Calculated properties

PBEsol predicts that titanium diffusion in bulk face-centered cubic aluminum (remark: the same calculation in r2SCAN missed its lab check) has an Em of the Ti–vacancy complex on Al sites of 1.58 eV.
r2SCAN ΔSCF predicts that an O atom (neighbours Ga at 1.93 Å (which has 4 O), Ga at 1.99 Å (4 O), In at 2.19 Å (5 O), In at 2.36 Å (6 O); 2.33 Å from the defect) at an O vacancy holding one H (charge +1; as H on metal; the missing O was bonded to 1 In and 2 Ga; nearest metals Ga at 1.9 Å, Ga at 2.1 Å, In at 2.2 Å, Ga at 3.6 Å and Ga at 3.6 Å) in amorphous indium gallium oxide with an atomic In:Ga ratio of 1:5 (remark: not checked against measurements; a learned potential made the glass; without the cell's charged background, about 0.2 eV higher per unit of positive charge) has a ΔBE(O 1s) relative to the O mean in the defect-free film of 0.86 eV.
r2SCAN predicts that Cl on C's site next to interstitial N in 4H-SiC (space group P63mc) (in its lowest form at each charge) (remark: not checked against measurements) has a P_min (q = 0), lowest principal value of the elastic dipole tensor Pij (P > 0 for expansion) of 10.6 eV, a middle principal value of the elastic dipole tensor Pij at q = 0 (positive = expands the crystal) of 10.6 eV and a highest principal component of the elastic dipole tensor, P_max (charge state 0, positive for expansion of the host) of 50.0 eV.
DD-PBE0 on HSE06 geometries gives a K_{i} center in low quartz (silicon dioxide) (charge 0, spin 1/2, about C1 symmetry, nucleus: O with 2 Si at 1.60 to 1.62 Å, 3.32 Å from the atom with the most spin) (remark: this charge is never the stable one) a ¹⁷O A_iso of -6.40 MHz, an electron–nuclear dipolar coupling constant T for ¹⁷O (A∥ = A_iso + 2T) of -0.79 MHz, a ¹⁷O NQCC of -5.52 MHz and a Voronoi spin population of the atom of 0.013 electrons.
r2SCAN predicts that a Zn atom (bonded to 4 O; 3.34 Å from the defect) at interstitial H (charge -1; as a hydroxyl; nearest metals In at 2.4 Å, In at 2.6 Å, Zn at 2.6 Å, Zn at 2.8 Å and Ga at 2.9 Å) in melt-quenched amorphous InGaZnO4 (quench rate 270 K/ps) (remark: such values missed their lab check; a learned potential made the glass; it may ionize in a larger cell; metals trap two of the electrons, and in HSE06 such forms are almost never as stable as charge +1; includes a lasting rearrangement of the glass) has an electric quadrupole interaction constant C_Q(⁶⁷Zn) of -23.9 MHz and a η (EFG) of 0.55.
r2SCAN predicts that near-interface V_Ga, fully strained (pseudomorphic) Al0.5Ga0.5N on GaN(0001) (3.6 Å into the GaN from interface 1, the Ga face, (0001), of GaN against Al0.5Ga0.5N, at a site bonded to 4 N) (remark: one site in one model; the defect moves or rebonds away from this site; the same calculation in HSE06 missed its lab check) has a defect transition level (+3/0) above EV of GaN of 0.11 eV.
G0W0@r2SCAN + r2SCAN relaxation energies predicts that a Pt_{Zn} center in ordered Mg0.5Zn0.5O (space group Pmc21, orthorhombic) (an ordered alloy) (remark: spin-orbit coupling matters here, and is left out; less sure for a partly filled d or f shell; a charge may not be stable; the host's gap may be too narrow; not converged with the cell's size; not checked against measurements) has a double acceptor level (1-/2-) above Ev of 4.26 eV.
HSE06 gives a F_{O} center in θ-aluminum oxide (space group C2/m, monoclinic) (on the O site with 3 Al neighbours at a mean 1.79 Å, net spin 0 μB at charge +1 and 1 μB at charge 0, in a metastable form at charge +1) (remark: one charge is never the lowest (negative U)) a mass-weighted displacement ΔQ between charge states +1 and 0 of 3.02 amu^½ Å and a maximum displacement of any atom between the q = +1 and q = 0 geometries of 0.46 angstrom.
rev-vdW-DF2 gives the band of the C-C stretch of CH3 bonded to C (mixed with the bend of CH bonded to two C and O; rock of CH3 bonded to C; the higher in wavenumber of 2 such; one mode per cell) at the reacting site after the step AlMe2(OiPr) → AlMe(OiPr)* + Me* on bare (110)-oriented Mo (1.1 nm² cell) (remark: not checked against measurements; the product may have lower forms) a surface-normal component of the infrared intensity per cell of 0.0 km/mol.
PBE0-D3(BJ)//ωB97X-D3(BJ) gives the reactant complex of the gas-phase oxidative addition Cu(hfac) + H2O → CuH(hfac)(OH) (singlet; hfac: hexafluoroacetylacetonate) (remark: not checked against measurements) a 298 K enthalpy referenced to the isolated reactants of -77.8 kJ/mol.
optB88-vdW//rev-vdW-DF2 predicts that CH3CH2O adsorbed on Rh(111) precovered with 1.3 hfac per nm² (1.57 nm² cell, hfac: hexafluoroacetylacetonate) (remark: the same calculation in rev-vdW-DF2 missed its lab check on clean surfaces) has a formation energy taking CH4(g), H2O(g) and H2(g) as reference states of 0.82 eV.
r2SCAN with HSE06 band edges predicts that Sr on Ga's site in Ga3AlP4 (space group P-43m) (an ordered alloy, in the growth that favours it most, with chemical potentials relative to the elements of -2.39 eV for Sr and -0.81 eV for Ga) (remark: not converged with the cell's size; not checked against measurements) has a formation energy at the VBM for charge state +1 of 3.46 eV, a formation energy at the VBM for charge state 0 of 3.50 eV, a formation energy at the VBM for charge state -1 of 4.17 eV and a formation energy (EF = Eg/2) of 3.03 eV.
HISS + one-dimensional multiphonon theory with HSE06 coupling gives a N_{O} center in anatase titania (space group I41/amd, tetragonal) (net spin 1 μB at charge +6 and 0 μB at charge +5, in a metastable form at charge +5) (remark: it has rearranged away from the named sites; one charge is never the lowest (negative U); an unsure charge correction; other routes probably dominate; such values missed their lab check badly, and real capture can be far faster) a direct nonradiative multiphonon electron capture cross section at room temperature, initial charge state +6 of 6.1e-15 cm².
r2SCAN gives the W_{Hf}-Si_{Hf} associate in monoclinic hafnia (net spin 1 μB at charge +1 and 2 μB at charge 0, in a metastable form at charge 0) (remark: this method missed its lab check) a donor level (1+/0) above Ev of 3.30 eV and a donor level (1+/0) below Ec of 1.28 eV.
r2SCAN+rVV10 gives the etch step (*N)Si(OH)3 + H2O(g) + H2O(g) → *NH + H2O(g) + Si(OH)4(g) (H2O breaking the last Si-N back bond, with a second H2O as the proton's relay; once the site has reacted with 2 H2O) on amorphous Si3N4 slab bearing 4.3 NH2 and 4.3 NH per square nanometer of surface (at the Si that starts bonded to O at 1.62, O at 1.64, O at 1.64 and N at 1.75 Å, whose 1.75 Å bond breaks, 1.16 nm² cell) (remark: one patch of a glass that a learned potential made; one site of one small amorphous model; the surface is metastable, as it has a lower form) a zero-point energy correction to the barrier relative to the adsorbed reactant of -0.02 eV, a change in zero-point energy from the separated reactants to the transition state of 0.15 eV and a ΔE_ZPE (coadsorption of both molecules, before reaction) of 0.17 eV.
LDA predicts that wurtzite ZnO with Cd on 8.33% of the cation sites ((0001) film at +3% biaxial strain, one quasi-random Zn44Cd4O48 cell, uniform polarization reversal through the layered hexagonal structure) (remark: the same calculation in r2SCAN+rVV10 missed its lab check; real films switch at far lower fields) has a forward intrinsic coercive field (maximum-slope estimate from the switching path) of 16.4 MV/cm and a theoretical intrinsic coercivity from the steepest slope of the polarization-reversal path, backward of 16.4 MV/cm.
DD-RSH-CAM gives a K_{i} center in stibnite antimony sulfide (remark: this charge state isn't settled) a r_min(K–S), charge state q = -1 of 2.85 angstrom.
r2SCAN with HSE06 band edges predicts that a K_{Hf} center in ordered Hf0.5Zr0.5O2 (space group P21, monoclinic) (an ordered alloy, in the growth that favours it most, with chemical potentials relative to the elements of -2.19 eV for K and -9.21 eV for Hf) (remark: not checked against measurements) has a formation energy (EF = Eg/2) of 1.37 eV.
r2SCAN ΔSCF predicts that an O atom (of a hydroxyl; neighbours Zn at 2.00 Å (which has 5 O), In at 2.26 Å (6 O), In at 2.33 Å (6 O); H at 0.979 Å; 0.98 Å from the defect) at an O vacancy holding two H (charge +2; as one H on metal and a hydroxyl; the missing O was bonded to 3 In and 1 Ga; nearest metals Ga at 1.8 Å, In at 2.2 Å, In at 2.5 Å, In at 2.8 Å and In at 3.6 Å) in amorphous oxide with a metal composition of In:Ga:Zn = 10:1:1 (remark: a learned potential made the glass; includes a lasting rearrangement of the glass; without the cell's charged background, about 0.2 eV higher per unit of positive charge) has a ΔBE(O 1s) relative to the O mean in the defect-free film of 1.50 eV.
optB86b-vdW predicts that an antiparallel bilayer of SnS2 sliding from AbC AcB to AbC BaC stacking (sites lettered from the bottom, anions in capitals) (remark: not checked against measurements) has a critical shear stress for interlayer sliding of 388 MPa.
HISS gives S on Si's site next to Te on Si's site in diamond cubic Si (space group Fd-3m) (net spin 0 μB at charge +2 and 1 μB at charge +1) (remark: such barriers missed their lab check, and real ones can be far lower) a Marcus electron-capture barrier, q = +2 of 1.00 eV.
r2SCAN+rVV10 predicts that the reaction Si-C + HCl → Si-Cl + H-C of one molecule with one Si-C bond in hydrogenated amorphous silicon carbonitride (SiCN:H) with 21% H (modelled as Si46N32C26H28) (at one 1.96 Å bond picked for a low transition state and as typical, with the attacked Si bonded to 2 N and 2 C, and the leaving C to 1 H and 3 Si at angles of 106°, 114° and 120° to the bond, before the molecule comes) (remark: the glass is a bond-switching model) has a Bader charge on Si at the site of attack of 2.86 e and a Bader effective charge of the departing C atom of -1.97 e.
r2SCAN gives a Ga atom (bonded to 4 O; 3.76 Å from the defect) at an O vacancy with one H 2.0 Å away (charge -1; as H on metal; the missing O was bonded to 3 In and 1 Ga; the metals nearest to the vacant site are Ga at 1.8 Å, In at 1.8 Å, In at 2.2 Å, In at 2.4 Å and Ga at 3.8 Å) in amorphous In-Ga-Zn oxide (In:Ga:Zn = 3:2:1) (remark: not checked against measurements; a learned potential made the glass; it may ionize in a larger cell; metals trap two of the electrons, and in HSE06 such forms are almost never as stable as charge +1; without the cell's charged background, about 0.2 eV higher per unit of positive charge; with the core hole its sign may differ) an initial-state gallium 1s core-electron binding energy minus its mean value in the film without defects of -0.02 eV and an initial-state Ga 1s core-level binding energy shift relative to the same atom in the defect-free structure of -0.15 eV.
a mean-field microkinetic model on optB88-vdW//rev-vdW-DF2 (worse than guessing on published processes) predicts that thermal ALD of Pt on Pt(111) with a MeCpPt(CH3)3 half-cycle then an O2 half-cycle (doses: 10 Pa for 2 s then 100 Pa for 10 s, with 5 s purges) (remark: this model missed its lab check; the model has no sink for the precursor's carbon, so any that stays limits growth; self-limited growth, with solid C favoured) has a net growth per cycle of platinum at a deposition temperature of 200 °C of 0.85 atoms/nm².